DFT results

According to TASK on r2SCAN geometries, α-Ga2O3 (R-3c) doped with W on 6.25% of the Ga sites (2.6×10²¹ cm⁻³) (periodically repeated neutral dopants, lattice constants fixed at the undoped r2SCAN values, no SOC) (remark: not checked against measurements) has a fraction of the conduction band edge state on tungsten of 1.4 % and a CB edge exchange splitting (minority spin minus majority spin) of 0.116 eV.